## isolated Cu adatom on Cu(111) with 0.25 ML of W substituted into the surface layer
transition-state theory on RPBE with PBEsol's prefactor results
remark: not checked against measurements; the added element's arrangement is assumed; the prefactor is assumed, and may be tenfold off
rate per path of exchange with a surface atom (25 °C): 370 s⁻¹
rate per path of exchange with a surface atom (100 °C): 33000 s⁻¹
rate per path of exchange with a surface atom (250 °C): 5.6e+06 s⁻¹
rate per path of exchange with a surface atom (400 °C): 9.7e+07 s⁻¹